Calculated properties

Task: estimate the PW91 result for GeHf3O8 in Amm2, #38 (remark: doubtful: it includes the strain energy of another functional's geometry).
Answer: relative energy vs. Pmmm ordering 0.274 meV per atom